Calculated properties

hexagonal NbWSe4 [P-6m2, no. 187] | DFT (LDA) | density of states within about 0.4 eV of the Fermi level 0.414 states/eV per atom